Calculated properties

## RbCuSe (space group P6_3/mmc)
HSE results
computed bandgap: 1.23 eV

## Y2CuSi3 (space group P-6m2)
GGA-PBEsol results
phonon-limited electrical resistivity at 300 K in the lowest-resistivity direction: 16.18 uOhm cm
electrical resistivity anisotropy ratio (max/min): 4.04
phonon contribution to the electrical resistivity at 77 K (Ziman formula): 2.68 uOhm cm
relative temperature coefficient of the electron-phonon resistivity, d(ln ρ)/dT, at 300 K: 0.39 % per K
electron momentum relaxation time at 300 K (Drude model): 11.0 fs
plasma frequency (PBEsol): 4.54 eV

## niobium trisulphide (space group P2_1/m)
r²SCAN results
solar absorptance of a flat surface: 56 %
Q_LSP (−ε′/ε″) at 633 nm: 0.00
reflectance R at λ = 633 nm: 41 %
visible light transmittance of a film 10 nm thick: 63 %

## Cs2Pd3Bi3 (space group P-6m2)
GGA-PBEsol results
enthalpy of formation: -0.33 eV/atom

## MgZnSi (space group P63mc)
r²SCAN results
magnetic moment per atom: 0.00 μB per atom

## Lu3B2N3 (space group Cmmm)
r²SCAN results
minimum plasma energy over polarizations: 1.70 eV
solar absorptance of a flat surface: 64 %
Q_LSP (−ε′/ε″) at 633 nm: 0.00
reflectance R at λ = 633 nm: 17 %
visible light transmittance of a film 10 nm thick: 73 %

## VCrH2 (space group P2/m)
r²SCAN results
maximum local magnetic moment: 2.18 Bohr magnetons
μ0M: 0.00 T
abs((N_↑ − N_↓)/(N_↑ + N_↓)) at EF: 0.0 %
lowest energy among non-FM spin configurations, referenced to FM: -150.9 meV per magnetic atom

## K2MgH4 (space group I4/mmm), temperature: 600, bands: hse06, doping: 21
r2SCAN's bands fitted to HSE06's (with spin-orbit coupling) results
bandgap of the input band structure (HSE06 with spin-orbit coupling, negative if the bands overlap): 4.50 eV

## Zr2CBi2 (space group R-3m)
r2SCAN+rVV10 results
magnetic moment per atom: 0.00 μB per atom

## YbBeSi (space group P63/mmc)
r²SCAN results
enthalpy of formation: -0.53 eV/atom

## HfOsTe (space group F-43m)
rev-vdW-DF2 results
density ρ: 13.12 g/cm^3
DOS(EF): 0.083 per eV per atom

## orthorhombic Li3CrF6
PBE0 results
computed bandgap: 6.91 eV